DFT results

Pb2Sn2S3Te in Pmm2 was studied in r2SCAN, where its unit-cell parameter a equals 4.247 Å, its b equals 6.066 Å, its lattice parameter c equals 8.722 Å, its density ρ equals 6.471 g/cm³, its average nearest-neighbor distance equals 2.873 Å and its avg. distance from S to its 6 NNs equals 3.021 Å. A (001)-oriented surface of IrNi2 in I4/mmm (20.6 Å film) was studied in PBEsol, where its WF equals 4.96 eV. Within HSE06, P substituting for N (P_N) in V3AsN in Cmcm (1 in 6) (remark: doubtful: the cell isn't fully relaxed) is found to have a substitution energy E_sub of 2.68 eV. ordered Hf0.5Ti0.5Pd2 in Cmmm was studied in LDA, where its average DOS within approximately ±0.4 eV of the Fermi level equals 0.607 states/eV per atom and its ΔE_mix vs. I4/mmm TiPd2 and I4/mmm HfPd2 equals 12.07 meV/atom. Within HSE06, a (110)-oriented surface of PtAg2Cu3 in Pmmm (8.8 Å film) is found to have an average DOS within approximately ±0.2 eV of the Fermi level of 0.272 states/eV per atom. Within HSE06, In substituting for Zr in Ruddlesden-Popper Ba2ZrO4 in I4/mmm (1 in 5) is found to have a computed width of the largest electronic gap close to E_F of 4.308 eV, a computed HOMO-LUMO gap of 0.541 eV, a total magnetic moment per cell of 1 Bohr magnetons and a maximum site-projected spin moment of 0.364 Bohr magnetons. Within SevenNet-0 (machine-learned potential), a neutral Pd vacancy in CoPdZn6 in P4/mmm (32-atom cell, from the pure elements) is found to have an E_f of 1.69 eV. N substituting for O (N_O) in VOF2 in P2_1/c (1 in 8) was studied in PBEsol+U, where its total magnetic moment per cell equals 7 Bohr magnetons and its maximum site-projected spin moment equals 1.059 Bohr magnetons. Within PBEsol, ZrSc7Pt4Zn2 in Cm (middle pair) is found to have an average DOS within approximately ±0.4 eV of the Fermi level of 0.774 states/eV per atom and an energy change ΔE on forming the pair from isolated defects of -0.149 eV. Within r2SCAN, neutral antisite Cu on the Mo sublattice (CuMo) (8-fold site) in Nb5Mo4Cu in P4/mmm (40-atom cell) is found to have an average nearest-neighbor outward relaxation at the defect site of 0.015 Å and a largest displacement of a host atom of 0.060 Å. Within PBEsol, CaMg5AlIn in C2/c is found to have a volume per atom of 23.2 Å³ per atom. Au substituting for Rh (AuRh) (site 2 of 3) in Sr2Rh4InAs3 in C222 (1 in 12) was studied in SOGGA, where its average DOS within approximately ±0.4 eV of the Fermi level equals 0.628 states/eV per atom. The (001) surface of HfS2 in Fd-3m (7.7 Å film) was studied in r²SCAN+D3(BJ), where its valence band maximum below the vacuum level equals 5.99 eV. Ca2Pb2TeS3 in I4/mmm was studied in PBEsol, where its electron effective mass equals 0.15 mₑ. Within HSE12, Zn substituting for Cd (ZnCd) (site 2 of 2) in Cd5HgSe6 in P31m (1 in 15) is found to have a computed width of the largest electronic gap close to E_F of 1.757 eV and a computed HOMO-LUMO gap of 1.757 eV. Within HSE06, a (100)-oriented surface of Ca2CdAsSb in Cmc2_1 (8.8 Å film) is found to have a computed bandgap energy of 1.08 eV. A (0001)-oriented surface of Fe7Ni2 in P-3m1 (21.9 Å film) was studied in PBEsol, where its average DOS within approximately ±0.2 eV of the Fermi level equals 1.210 states/eV per atom, its spin polarization P close to the Fermi level equals -58.93 % and its maximum site-projected spin moment equals 2.798 Bohr magnetons. Within LDA, a thin film exposing the (010) face of AuAsTe (about 8 Å thick (on the ordered crystal's own axes), with Sb for the outermost As) is found to have a WF of 4.55 eV. Si substituting for Mg (SiMg) in B3 MgSe (3.7% Si) was studied in HSE06, where its unit-cell parameter a equals 5.964 Å, its average bond length at the dopant site (4 nearest neighbors) equals 2.659 Å and its volume change per atom equals 0.545 %. Within vdW-DF-C09, a neutral vacancy on the As sublattice (VAs) in zinc blende InAs in F-43m (32-atom cell) (remark: doubtful) is found to have a total magnetic moment per cell of 0.000 Bohr magnetons and a maximum site-projected spin moment of 0.000 Bohr magnetons. Pb substituting for P (PbP) (3-fold site) in MgP2 in Cmce (1 in 48) was studied in r2SCAN, where its total magnetic moment per cell equals 1 Bohr magnetons and its maximum site-projected spin moment equals 0.153 Bohr magnetons. Within vdW-DF-C09, Re substituting for W (ReW) in monoclinic ZnWO4 (1 in 4) is found to have a total magnetic moment per cell of 1 Bohr magnetons and a maximum site-projected spin moment of 0.548 Bohr magnetons. Within revTPSS, NbMoCuAl3 in P63mc (remark: doubtful: it includes the strain energy of another functional's geometry) is found to have a ΔE_mix vs. P63/mmc Nb2CuAl3 and P63/mmc Mo2CuAl3 of -15.12 meV/atom. Within GAM, Sn substituting for Si (SnSi) in C40 CrSi2 in P6_222 (1 in 18) is found to have a computed width of the largest electronic gap close to E_F of 0.210 eV and a computed HOMO-LUMO gap of 0.210 eV. Measurements on undoped CrSi2 (C40, P6222) find a band gap of 0.35 eV (single crystal). Within PET-OMat-S (machine-learned potential), a (100)-oriented surface of YNiCuSi2 in I-4m2 (7.9 Å film) is found to have a γ_surf of 1.63 J m-2. Within BEEF-vdW, a (010)-oriented surface of Rb2In2As2O in C2/m (10.7 Å film) is found to have a valence band maximum below the vacuum level of 4.18 eV. ScO2 in C2/m was studied in PBEsol, where its unit-cell parameter a equals 6.560 Å, its b equals 3.361 Å, its lattice parameter c equals 5.712 Å, its density ρ equals 4.080 g/cm³, its average nearest-neighbor distance equals 1.886 Å and its avg. distance from Sc to its 7 NNs equals 2.163 Å. Within rVV10, a sheet of VNi2Te3 in P21/m (2 layers) is found to have an average DOS within approximately ±0.2 eV of the Fermi level of 0.680 states/eV per atom. Within PBEsol, Al4GaSb3Se3 in Pmm2 is found to have a formation enthalpy of -0.38 eV atom⁻¹. Within r2SCAN, a (10-10)-oriented surface of Na6OTe2 in P-3m1 (5.9 Å film) is found to have a valence band maximum below the vacuum level of 4.68 eV. As substituting for Se (AsSe) (site 1 of 2) in MgZn5Se4Te2 in P31m (1 in 12) was studied in MACE-MPA-0 (machine-learned potential), where its substitution energy E_sub equals 1.59 eV. Within PBEsol, La2AuCu2 in P4/mbm (remark: doubtful: it relaxed to a cell whose proportions differ from the given one's by over 8%) is found to have an average DOS within approximately ±0.4 eV of the Fermi level of 0.799 states/eV per atom.